Calculated properties

α-cristobalite SiO2(101) with 4.9 single silanols per nm², reaction O-Sb(OEt)2* + H2O → O-Sb(OH)(OEt)* + EtOH (co-reactant's ligand exchange; following O-H* + Sb(OEt)3 → O-Sb(OEt)2* + EtOH; the grafted Sb is bonded to one O of the surface), 1.63 nm² cell; r2SCAN+rVV10; Bader charge of the reacting Sb atom at the transition state: 1.99 e; Bader charge of the reacting H atom at the transition state: 0.64 e
(100) surface of AgCl, reaction Ag* + TMEDA(g) → Ag(TMEDA)* (TMEDA = tetramethylethylenediamine) at a top Ag atom (originally bonded to 4 Cl), surface unit cell of 1.81 nm²; RPBE//r2SCAN+rVV10 (remark: not checked against measurements; the whole slab distorted, so it may not be the real surface); reaction energy of the ligand's uptake: 0.37 eV
bare monoclinic HfO2(-111), Co atom (in C11H10Co2O5; bonded to 5 C and Co) of the adsorbed product of the step CCTBA → CO* + C11H10Co2O5* (CCTBA dissociates at its Co-C bond), coverage 0.76 per nm²; r2SCAN+rVV10 (remark: the product may have lower forms); shortest bond length Co-C: 1.73 Å; longest bond length Co-C: 1.99 Å; bond length Co-Co: 2.45 Å; height above the adsorbate-free surface's top heavy atom: 3.3 Å
O vacancy near the SiO$_{2}$/strained-Si$_{0.75}$Ge$_{0.25}$(110) interface, strain set by Si, site with bonds to 2 Si in the amorphous SiO$_{2}$ layer, 0.3 Å from interface 1, E$_{F}$ at the top of the Si$_{0.75}$Ge$_{0.25}$ valence band, with respect to O$_{2}$ molecules; HISS (remark: one site in one model; not checked against measurements); formation energy (charge 0): 4.81 eV
reaction Mo(C3H5)(C5H5)(CO)2 + AlH(CH$_{3}$)$_{2}$ → MoH(C5H5)(CO)2 + Al(CH$_{2}$CHCH$_{2}$)(CH$_{3}$)$_{2}$ in the gas phase; ωB97X-D3(BJ); reaction entropy at 298 K and 1 bar: 27.0 J/(mol K); zero-point contribution to the reaction enthalpy: -2.1 kJ/mol
gaseous CH3B(CH3)SiCl2CH3; ωB97X-D3(BJ); dipole moment: 2.77 D
single Ga atom adsorbed on Mo(110); transition-state theory on PBEsol with r2SCAN+rVV10's prefactor (remark: the same calculation in r2SCAN+rVV10 missed its lab check on barriers); rate per path of hopping in the easiest direction (25 °C): 150000 s⁻¹; rate per path of hopping in the easiest direction (100 °C): 4.2e+06 s⁻¹; rate per path of hopping in the easiest direction (250 °C): 1.9e+08 s⁻¹; rate per path of hopping in the easiest direction (400 °C): 1.6e+09 s⁻¹
V (space group Im-3m), F trapped at a vacancy, F next to 5 V, including the vacancy's formation, F taken from F2 gas; PBEsol on rescaled r2SCAN geometries (remark: not checked against measurements; run without spin, though r2SCAN would give the crystal moments); solution energy (without zero-point energy): -0.92 eV; solution energy (with zero-point energy from r2SCAN): -0.89 eV
zinc blende BP (space group No. 216), Se substituting for P (Se$_{\mathrm{P}}$), using elemental reference phases for the atomic chemical potentials; HSE06 (remark: not checked against measurements); formation energy with Fermi level in mid gap: 1.83 eV; most stable charge with Fermi level in mid gap: 1 e; formation energy with Fermi level at valence band top (charge +1): 0.85 eV
gaseous TeCl(NEt2)⁻, doublet, anion of: chloro(diethylamido)tellurium; ωB97X-D3(BJ); zero-point energy: 3.783 eV
P63mc AlN containing 1.3×10²¹ cm⁻³ of B_Al substitutional defects (2.78% of Al sites), without spin-orbit coupling, periodic arrangement of neutral dopant atoms, undoped bulk r2SCAN cell dimensions; HSE06 on r2SCAN geometries (remark: this method missed its lab check); computed change in the band gap on doping (between the host-like band edges): -0.125 eV
hexagonal La$_{2}$O$_{3}$, O self-interstitial paired with Si substituting for La (O$_{\mathrm{i}}$–Si$_{\mathrm{La}}$), charge -1, at a 4-fold site of O, C1 but nearly Cs symmetry, local vibrational mode: the 2nd highest of 5; PBEsol at r2SCAN's lattice (remark: its lab check passed, but had no case like this; the structure may be metastable in r2SCAN); harmonic wavenumber: 772 cm-1
monoclinic (P21/c) ZrO2 with Mg on 6.25% of the cation sites and W on 6.25% of the cation sites, stress-free, one quasi-random Zr28Mg2W2O64 cell; r2SCAN+rVV10 (remark: not checked against measurements); Hill bulk modulus: 162 GPa; Hill shear modulus: 86 GPa
bare GaN(10-10), ordered monolayer of the thiol C2H6S (R-SH → RS* + H*, R = ethyl, H* on a surface anion), 2.43 molecules per nm², 2 per cell; rev-vdW-DF2 (remark: this kind of calculation missed its lab check); monolayer thickness (from the uncoated surface's top atom to the molecules', not counting H): 3.3 Å
(0001) surface of α-Al$_{2}$O$_{3}$, hydroxylated with 15.3 bridging OH per nm², reaction O-H* + As(NMe2)3 → O-As(NMe2)2* + HNMe2 (first ligand exchange), 1.37 nm² surface cell; HSE06-D3(BJ)//r2SCAN+rVV10 (remark: not checked against measurements; includes a rearrangement after desorption); desorption energy of the gaseous product: -0.99 eV
non-crystalline In–Ga–Zn oxide with [In]:[Ga]:[Zn] = 10:1:1, O atom (bonded to 2 In and 1 Ga; 3.57 Å from the defect) at interstitial H (charge +1; as a hydroxyl; nearest metals In at 2.5 Å, In at 2.6 Å, In at 2.6 Å, In at 2.7 Å and In at 3.2 Å); r2SCAN (remark: not checked against measurements; a learned potential made the glass; without the cell's charged background, about 0.2 eV higher per unit of positive charge; with the core hole its sign may differ); initial-state O 1s binding-energy shift (relative to its element's mean in the defect-free film): 0.30 eV; initial-state O 1s binding-energy shift (relative to the same atom without the defect): 0.28 eV
H/Si(111) at a coverage of one H on every top-layer Si atom, etch step (*Si)SiBr3 + HBr(g) → *SiH + SiBr4(g) (HBr breaking the last Si-Si back bond; once the site has reacted with 2 HBr), 1.15 nm² supercell; HSE06-D3(BJ)//r2SCAN+rVV10 (remark: its k-points omit Γ, so the gap may be too wide); computed gap of the thin slab with its surface states (before the step): 1.91 eV; highest occupied level of the slab (before the step, relative to vacuum): -5.68 eV; lowest unoccupied level of the slab (before the step, relative to vacuum): -3.77 eV
non-crystalline In-Ga oxide of metal composition In:Ga = 1:5, Ga atom (bonded to 4 O; 3.19 Å from the defect) at interstitial H (charge +1; as a hydroxyl; nearest metals Ga at 2.5 Å, Ga at 2.6 Å, In at 2.7 Å, Ga at 3.2 Å and Ga at 3.4 Å); r2SCAN (remark: such values missed their lab check; a learned potential made the glass; includes a lasting rearrangement of the glass); quadrupole coupling C_Q of ⁷¹Ga: -13.2 MHz; field-gradient asymmetry η: 0.46
CH$_{3}$CH$_{2}$OH(ads) on Rh(111) with an initial EtCp coverage of 1.9 per nm², 1.57 nm² surface supercell; r2SCAN+rVV10//rev-vdW-DF2 (remark: the same calculation in rev-vdW-DF2 missed its lab check on clean surfaces; the slab's lower magnetic state isn't used; the clean surface's cell may differ in width; it binds differently on the clean surface); change in adsorption energy from the clean surface (positive if weaker): 0.32 eV
AlN, S substituting for N paired with C substituting for N (S$_{\mathrm{N}}$–C$_{\mathrm{N}}$), charge +1, spin 1/2, about Cs symmetry, nucleus: Al with 2 N at 1.84 Å, 1 C at 1.94 Å and 1 S at 2.30 Å, 1.94 Å from the atom with the most spin; DD-PBE0 on HSE06 geometries (remark: the isotropic part lacks core polarization); isotropic ²⁷Al hyperfine coupling a: 39.0 MHz; axial ²⁷Al hyperfine coupling b (A∥ = a + 2b): 9.20 MHz
inverse spinel Zn$_{2}$SnO$_{4}$ (space group No. 91), As substituting for O (As$_{\mathrm{O}}$), occupying Wyckoff position 8d, a site with 3 Zn and 1 Sn contacts averaging 2.04 Å; DD-RSH-CAM (remark: a lower state may be missing; this method missed its lab check on levels); zero phonon line (hole capture at charge -1): 3.98 eV; relaxation energy (hole capture at charge -1): 0.82 eV; mean phonon energy (hole capture at charge -1): 55 meV; lower bound on the Huang Rhys factor (hole capture at charge -1): 14.8; classical barrier to nonradiative capture (hole capture at charge -1): 3.05 eV; emission peak if radiative (hole capture at charge -1): 3.16 eV
diffusion of the pair of substitutional P and a vacancy on Si sites along the (211) twin boundary in C11b MoSi2; r2SCAN (remark: not checked against measurements); migration barrier (along [1-20]): 1.30 eV; migration barrier (along [21-5]): 1.30 eV; migration barrier in the easiest direction minus the bulk's: 0.44 eV
S_O defect near the amorphous HfO$_{2}$/1L MoS$_{2}$ interface, d = 1.2 Å from interface 1 into a-HfO$_{2}$, local coordination 3 × Hf; HSE06+D3(BJ) (remark: one site in one model; the glass itself may hold the carrier; includes a wider rearrangement of the stack; not converged with the cell's size; this method missed its lab check; includes rebonding); vertical level above valence band of monolayer MoS2 (charge +6 to +5): 1.30 eV; relaxation energy after the vertical transition (charge +6 to +5): 1.12 eV; mass-weighted displacement ΔQ between the charge states (+6/+5): 7.2 amu^½ Å
P_Ir substitutional defect at the coincidence-site interface of IrAl(110) and Ta-terminated WC-structured TaN(0001), areal solute density 1/1.14 nm⁻², commensurate 9:16 surface cells, θ = 5.9°, ε(TaN) = -0.4%, -4.2%; RPBE (remark: not checked against measurements; an idealized interface, with no sites tried inside the TaN); segregation energy from a substitutional site in bulk IrAl (negative if bound) (most stable site): -1.88 eV